DFT results

Crystal, Space group, Functional, Result
MgHfCl6, P-31c, HSE, calculated band gap 5.4 eV
ordered Ba₀.₅Sr₀.₅As, Cm, r2SCAN+rVV10, field gradient Vzz (Ba) 7.90 ×10²¹ V/m²; field gradient's asymmetry (Ba) 0.06; quadrupole coupling size (Ba) 45.1 MHz; highest NQR line (Ba) 22.5 MHz; field gradient Vzz (Sr) 2.78 ×10²¹ V/m²; field gradient's asymmetry (Sr) 0.80
Y₂AuGa₂, C2/m, r²SCAN, resistivity times mean free path along worst axis 46.7 ×10⁻¹⁶ Ω m²
Cs₃CaNp₂O₉, P-3m1, HSE, sizes of the largest moments within atomic spheres (Np) 1.00 μB
Ba₃Ag₄Ga₂, C2/m, r²SCAN, "electrons per atom (filled shells, Ga 4p) 2.9; band centre from the Fermi level (filled shells, Ga 4p) -1.52 eV"
Rb₂AgNbS₄, Fddd, r2SCAN+rVV10, shear modulus 9.8 GPa; Young's modulus 25.5 GPa; Poisson ratio 0.29; density 3.59 g/cm³; hydrostatic bulk modulus 19.2 GPa; universal anisotropy index 1.6
TiFeIrAl, F-43m, HSE, calculated least direct gap 1.75 eV; calculated band gap with spin-orbit coupling 1.55 eV; calculated least direct gap with spin-orbit coupling 1.70 eV
Ba₂ZnTeO₆, R-3m, r²SCAN, electron density of states mass 0.40 m_e; effective density of conduction states at 300 K 6.4e+18 per cm³; distance to the next conduction band 1.72 eV; hole mass 2.3 m_e; hole density of states mass 7.2 m_e; effective density of valence states at 300 K 4.8e+20 per cm³
BaMnRhAs₂, I-4m2, r²SCAN, bulk modulus 65 GPa
RbK₂UF₆, R3, r2SCAN+U, energy above hull 57 meV/atom; density 3.99 g/cm³
Sr3FeRhO7, I4mm, r2SCAN+U, nearest neighbours (Fe–O) 1.93 Å; nearest neighbours (Rh–O) 1.93 Å; nearest neighbours (Sr–O) 2.44 Å
La₂Pt₄Sn₃Sb, P-4m2, r²SCAN, colour CIELAB (L*) 76; colour CIELAB (a*) 1; colour CIELAB (b*) 11; colour CIELAB (C*) 11
Gd₂CoAl₄Ge₂, I4/mmm, r²SCAN, states at the Fermi level per eV per atom of its element (Gd 5d) 0.45; states at the Fermi level per eV per atom of its element (Gd 4f) 0.022; states at the Fermi level per eV per atom of its element (Co 3d) 0.29; states at the Fermi level per eV per atom of its element (Al 3p) 0.093; states at the Fermi level per eV per atom of its element (Ge 4s) 0.005; states at the Fermi level per eV per atom of its element (Ge 4p) 0.12
NbI₂Br₂, Immm, r2SCAN+rVV10, electron mass (along c) 1.3 m_e; electron mass (along a) 2.4 m_e; electron mass (along b) 3.1 m_e
Sc₂Ni₂Si, Immm, r²SCAN, formation energy -0.7 eV/atom
AgInS₂, P3m1, r2SCAN+rVV10, states at the Fermi level 0.14 per eV per atom